{"compound": "interstitial oxygen close to the interface of m-HfO₂(001) with amorphous SiO₂", "system": "site in a-SiO₂ at 5.5 Å from interface no. 1, bound to 1 O in the +2 state and to 2 Si in the -2 state", "method": "HSE06", "remark": "one site in one model; shallow levels aren't counted; includes a wider rearrangement of the stack; the defect moves or rebonds away from this site; its depth differs with its charge", "lowest-energy charge state with the Fermi level at the valence-band maximum of monoclinic HfO₂ [e]": 2, "stable charge state for a Fermi level at the conduction band bottom of monoclinic HfO₂ [e]": -2}